Calculated properties

At the ωB97X-D3(BJ) level, gaseous CHFBr2 (name: dibromofluoromethane) shows an angle F-C-H of 110 deg.

According to HISS, O-site P in bixbyite diindium trioxide (total magnetization (μB): 1 for q = +4, 0 for q = +3) (remark: it has rearranged away from the named sites; one charge is never the lowest (negative U); one vibration describes it poorly; the host also self-traps holes; such values missed their lab check) has a luminescence band width at 0 K for capture of a hole by the defect with charge +3 of 0.34 eV.